Formula, Space group, System, Functional, Remark, Result, observed
HfPdSe4, P2/m, +3% biaxial strain in the (100) plane, rev-vdW-DF2, -, lattice parameter a 5.677 Å; unit cell dimension b 3.865 Å; c 6.354 Å; D_calc 7.159 g/cm³; average distance from each atom to its closest neighbor 2.602 Å; shortest center-to-vertex distance in the Hf coordination polyhedron 2.667 Å, -
Ba2ZrTiO6, Amm2, -1% uniaxial strain along [100], PBE, -, lattice parameter a 8.086 Å; unit cell dimension b 5.952 Å; c 6.000 Å; D_calc 5.862 g/cm³; average distance from each atom to its closest neighbor 2.139 Å; shortest center-to-vertex distance in the Ti coordination polyhedron 1.840 Å, -
rhenium boride (Re₃B), Cmcm, -, r2SCAN, -, enthalpy of formation -0.2 eV/atom, -
Co₃Au₅ intermetallic, P4mm, -, PET-OMat-S (machine-learned potential), -, G_Hill 27.26 GPa; VRH Young's modulus 76.88 GPa; stiffness matrix element C11 190.3 GPa; stiffness matrix element C12 112.2 GPa; stiffness matrix element C13 131.7 GPa; stiffness matrix element C33 153.4 GPa, -
cadmium scandium aluminum telluride (CdScAlTe₄), I4̄, -, r2SCAN, -, calculated electronic band gap 1.5 eV, -
titanium tungsten nitride (TiWN), Cm, -, LDA, -, enthalpy of formation -1.2 eV/atom, -
HfGeSi₂O₈, I4̄m2, -, revPBE, -, harmonic mean of the directional hole effective masses 2.214 m_0, -
In₆P₅As, Pm, "+3% (001) biaxial strain, out-of-plane dimension fixed", HSE06, "doubtful: the step to a band edge, which was taken from another method's bands, may not hold here", calculated min. direct gap 0.829 eV, -
HfTiFe₄ intermetallic, P3̄m1, -, PBE, -, average volume per atom 13 Å3/atom, -
tantalum silicide (Ta₃Si), P4₂/n, +0.8% uniaxial deformation along [001], PET-OMAD-S (machine-learned potential), -, average volume per atom 17 Å3/atom, -
HfGe₃O₈, C2/m, -, HSE06, -, calculated min. direct gap 3.845 eV, -
yttrium scandium indium nitride (YSc₂InN₄), I4̄m2, -2% uniaxial deformation along [001], PBEsol, doubtful, ε(0) 86, -
Nb2N3, P-3m1, -, PET-OMat-S (machine-learned potential), without LO-TO splitting, ω_max(Γ) 1057 1/cm, -
tantalum niobium carbide (Ta₂NbC₃), I4/mmm, -, PET-OMAD-S (machine-learned potential), without LO-TO splitting, ω_max(Γ) 635 1/cm, -
Se, P3₁21, -, PBEsol, doubtful, v_L (polycrystal) 3.184 km s⁻¹; polycrystalline shear wave velocity 1.898 km s⁻¹; θ_D^el 216.9 K, "longitudinal speed of sound 3350 m/s, or 3.35 km/s (293 K), Debye temperature 151.7 K (hexagonal, calorimetric); Se (amorphous): transverse speed of sound 0.96 km/s (290 K)"
CaCO₃, Pnma, -, PBE, -, longest center-to-vertex distance in the Ca coordination polyhedron 2.393 Å, -
TaNbP2, Imm2, +2.4% biaxial strain in the (010) plane, PBE, without LO-TO splitting, ω_max(Γ) 378 1/cm, -
CoPt, P63/mmc, no spin, WC, -, density of states within about 0.4 eV of the Fermi energy 2.269 states/eV per atom, -
PbCdSSe, P4/mmm, -, PBEsol, without LO-TO splitting, ω_max(Γ) 142 1/cm, -
molybdenum tin sulfide (MoSn₃S₈), R3̄m, -, PET-MAD-S 1.6 (machine-learned potential), -, bulk elastic modulus 41 GPa, -
beryllium zinc oxide (BeZnO₂), P3m1, -, PBE+D3(BJ), -, average volume per atom 9 Å3/atom, -
Ag₂CdIn intermetallic, Pmm2, -, PBE, -, average volume per atom 20 Å3/atom, -
scandium indium aluminum oxide (Sc₂InAlO₆), R3, -, SevenNet-l3i5 (machine-learned potential), -, enthalpy of formation -2.9 eV/atom, -
Ge2Sb2Se2Te3, Cm, +0.5% uniaxial strain along [100], r2SCAN, -, strain energy 0.064 meV per atom; tension-positive uniaxial stress 0.214 GPa, -
InGaPAs, R3m, +1% biaxial strain in the (0001) plane, PBE, -, strain energy 1.924 meV per atom; mean in-plane stress (negative in compression) 1.274 GPa, -
EuNd₂Tl₃In₂ intermetallic, Cmcm, -, PBE+U, -, average volume per atom 29 Å3/atom, -
tantalum niobium nitride (TaNbN₂), Pmm2, -, PET-MAD-S 1.6 (machine-learned potential), -, G_Hill 214.6 GPa; VRH Young's modulus 510.7 GPa; Voigt-Reuss-Hill Poisson ratio ν_VRH 0.190; v_L (polycrystal) 6.965 km s⁻¹; polycrystalline shear wave velocity 4.308 km s⁻¹; θ_D^el 639.1 K, -
SbFeO₃, R3m, -, r2SCAN, -, total magnetic moment per atom 0.0 Bohr magnetons per atom, -
HfZr2SnO8, Amm2, -, PBEsol, -, calculated min. direct gap 2.953 eV, -
Al₃In intermetallic, Pm3̄m, (111)-plane biaxial strain: -0.75%, MACE-MPA-0 (machine-learned potential), -, strain energy 0.454 meV per atom; mean in-plane stress (negative in compression) -0.535 GPa, -
LaBi2FeO6, R3, at 10 GPa, r2SCAN, -, maximum local spin moment 4.064 μ_B, -
CSi₇, Pmm2, P = 2 GPa, PET-MAD-S 1.6 (machine-learned potential), -, average volume per atom 17 Å3/atom, -